Formula & Space group & Case & Method & Remark & Result \\
\hline
amorphous multicomponent oxide with In, Ga and Zn cations in a mole ratio of 4:1:1 & - & O atom (bonded to 2 In and 1 Ga; 2.96 Å from the defect) at an O vacancy holding one H (charge -1; as H on metal; the missing O was bonded to 3 In and 1 Zn; nearest metals In at 1.9 Å, Zn at 2.2 Å, In at 2.3 Å, In at 2.5 Å and Ga at 3.2 Å) & r2SCAN meta-GGA & such values missed their lab check; a learned potential made the glass; it may ionize in a larger cell; metals trap two of the electrons, and in HSE06 such forms are almost never as stable as charge +1 & electric quadrupole coupling constant C_Q of the O-17 nucleus 5.01 MHz; quadrupole asymmetry parameter η 0.31 \\
cuprite (dicopper oxide) & - & Cl-Na pair (ClO–NaCu), charge +1, atom: Cl with 3 Cu at 2.11 to 2.18 Å and 1 Na at 2.51 Å, part of the defect & r2SCAN meta-GGA & - & ground-state Bader charge of Cl -0.57 e \\
subsurface F_i in PtSi(011) (Si termination) & - & axes b < a < c, the most weakly bound atom of an adsorbed layer of 10.1 F atoms/nm² (8 per cell), with the others left on the surface, most stable site up to 2.37 Å deep & rev-vdW-DF2 & the layer reconstructs the surface, and other reconstructions may be lower; metastable, as a structure with a displaced host atom lies lower & max. host atom displacement (combined effect of all F in the cell) 1.88 Å; E$_{strain}$ of the host lattice (whole cell, due to all F atoms) 3.53 eV \\
a Ga dangling bond (backed by three N) near the interface of Al2SiO5 on GaN(0001) & - & 0.9 Å into the GaN from interface 1, the Ga face, (0001), of GaN against Al2SiO5, total charge 0, reaction: among the atoms of Ga• + H2, a step that breaks H-H and forms Ga-H & HISS & one path at one site in one model; the end was held apart, and is no minimum; not checked against measurements & final-state energy on the reaction path, measured from the unreacted neutral dangling bond and isolated H$_2$ 1.49 eV \\
the reaction SiH3CH3* → SiH2CH3* + H* on Ni/Si-terminated NiSi(111) precovered with 1.9 Me-amd per nm² & - & 1.54 nm² cell, Me-amd: N,N'-dimethylacetamidinate & RPBE//rev-vdW-DF2 & the search may have missed a lower arrangement of the layer; the clean surface's cell may differ in width; it binds differently on the clean surface & E$_{TS}$(covered) − E$_{TS}$(clean), both relative to the gas phase -0.02 eV \\
GaAs (gallium monoarsenide) & - & Zn-vacancy pair (ZnGa–VAs), charge +1, spin 1/2, about Cs symmetry & r2SCAN on HSE06 geometries & this charge is never the stable one & combined contribution of all arsenic atoms to the net spin magnetisation 0.27 electrons; combined contribution of all gallium atoms to the net spin magnetisation 0.69 electrons; combined contribution of all zinc atoms to the net spin magnetisation 0.04 electrons \\
amorphous multicomponent oxide with In, Ga and Zn cations in a mole ratio of 1:4:1 & - & Ga atom (bonded to 4 O; 3.23 Å from the defect) at interstitial H (charge +1; as a hydroxyl; nearest metals Zn at 2.5 Å, Ga at 2.5 Å, Ga at 2.6 Å, Zn at 2.6 Å and Ga at 2.7 Å) & LAK on r2SCAN geometries & such values missed their lab check; a learned potential made the glass; the sign means little, as η is near 1 & C_Q (e²qQ/h) of ⁷¹Ga 8.4 MHz \\
a-GaZnO (Ga:Zn = 2:1) & - & O atom (neighbours Ga at 1.86 Å (which has 4 O), Ga at 1.98 Å (5 O), Ga at 2.00 Å (4 O), Ga at 2.14 Å (4 O); 3.1 Å from the defect) at an O vacancy (charge +1; the missing O was bonded to 2 Ga and 1 Zn; nearest metals Ga at 1.7 Å, Zn at 2.3 Å, Ga at 3.1 Å, Ga at 3.3 Å and Ga at 3.4 Å) & LAK on r2SCAN geometries & not checked against measurements; a learned potential made the glass; it may ionize in a larger cell; this form is never the stable one in HSE06 & contact hyperfine parameter for O-17 -70.1 MHz; smallest-magnitude principal component of the oxygen-17 hyperfine interaction -61.4 MHz; intermediate-magnitude principal value of the ¹⁷O hyperfine tensor -61.6 MHz; largest-magnitude ¹⁷O A-tensor principal component -87.2 MHz \\
thermal-mode ALD Mo on Mo(321) (precursor: Mo(CO)6, co-reactant: O3) & - & doses: 10 Pa for 2 s then 100 Pa for 10 s, with 5 s purges & a mean-field microkinetic model on optB88-vdW//rev-vdW-DF2 (worse than guessing on published processes) & this model missed its lab check; the growth of metal is probably false, as such processes give oxides; every site acts as a step edge in the model; the model has no sink for the precursor's carbon, so any that stays limits growth; saturation is unsure, as dense layers rebuild the surface; unlimited, CVD-like growth from an endless supply of gas, with solid C favoured & net growth per cycle (GPC) of Mo at 400 °C 9000 atoms/nm² \\
vacuum-separated ZrO$_2$ (101) slab containing 8 cation planes and constructed from the non-centrosymmetric orthorhombic structure (space group Pca2_1) & - & polar axis c, with 1 HF taken up on each face per 37 Å² cell & LDA on r2SCAN+rVV10 geometries & not checked against measurements & energy of the parent bulk crystal relative to the bulk monoclinic (P21/c) phase 40.1 meV per cation \\
amorphous multicomponent oxide with In, Ga and Zn cations in a mole ratio of 3:2:1 & - & O atom (bonded to 1 In and 3 Ga; to 3 Ga without the defect; 2.62 Å from the defect) at an O vacancy holding two H (charge +2; as one H on metal and a hydroxyl; the missing O was bonded to 2 In, 1 Ga and 1 Zn; nearest metals Zn at 1.8 Å, Ga at 1.9 Å, In at 2.8 Å, In at 2.8 Å and In at 3.2 Å) & r2SCAN meta-GGA & not checked against measurements; a learned potential made the glass; without the cell's charged background, about 0.2 eV higher per unit of positive charge; with the core hole its sign may differ & O 1s binding energy shift without final-state effects, relative to the O average in the defect-free film 0.51 eV; initial-state O 1s core-level shift (CLS) from the same atom's binding energy in the pristine structure 0.24 eV \\
corundum (aluminium oxide) & - & Mg-Si pair (MgAl–SiAl), in its lowest form at each charge & HSEsol & not checked against measurements & relaxation volume of the defect with charge 0 0.8 Å^3; rate of change of formation energy with (001) in-plane biaxial tensile strain at charge 0 -20 meV/%; strain coefficient of the formation energy for uniaxial stress along [100], tension positive, charge state q = 0 -7 meV/% \\
(11-20) facet of α-AlF$_3$ & - & reaction Al* + F* + HI(g) → AlI* + HF(g) at a top Al atom (originally bonded to 5 F), 1.39 nm² cell & rev-vdW-DF2//r2SCAN+rVV10 & not checked against measurements & reaction energy of ligand uptake 0.38 eV \\
otherwise H-covered Si(001)-2×1 & - & reaction SiH3Cl(g) → SiH2Cl* + H* (dissociative adsorption) at neighbouring atoms of two dimers in one row (bare Si and bare Si), 2.36 nm² cell & transition-state theory on rev-vdW-DF2//r2SCAN+rVV10 & r2SCAN+rVV10 missed its lab check on barriers; a barrierless path may exist & lg(r/s⁻¹) per free surface site, gas → TS, 1 Torr, 1000 °C 4.5 \\
α-quartz SiO2 & P3221 & C on O's site next to interstitial K, charge +1, spin 1, about C1 symmetry, nucleus: Si with 3 O at 1.61 to 1.63 Å and 1 C at 1.82 Å, 1.82 Å from the atom with the most spin & HSE06 hybrid DFT & the isotropic part lacks core polarization & ²⁹Si HFC A$_{xx}$ (principal value of smallest magnitude) 29.8 MHz; intermediate-magnitude principal value of the ²⁹Si hyperfine tensor 32.8 MHz; ²⁹Si HF tensor principal value A$_{ii}$ (largest in magnitude) 36.3 MHz \\
a-GaZnO (Ga:Zn = 5:1) & - & Zn atom (bonded to 5 O; 3.35 Å from the defect) at interstitial H (charge -1; as H on metal; nearest metals Ga at 1.5 Å, Ga at 2.7 Å, Ga at 2.8 Å, Ga at 3.2 Å and Zn at 3.4 Å) & LAK on r2SCAN geometries & such values missed their lab check; a learned potential made the glass; usually not the lowest form at this charge & ⁶⁷Zn C_Q 19.9 MHz \\